DFT results

Ti(CH3CH(CH3)O)* on Al-terminated Al3Ti(110) was studied in rev-vdW-DF2, where its shortest Ti-Al distance (adsorbate Ti, surface Al) equals 2.66 Å, its length of the C–C bond in the adsorbed state equals 1.52 Å, its intra-adsorbate Ti–O bond length equals 1.78 Å and its intra-adsorbate C–O bond length equals 1.42 Å.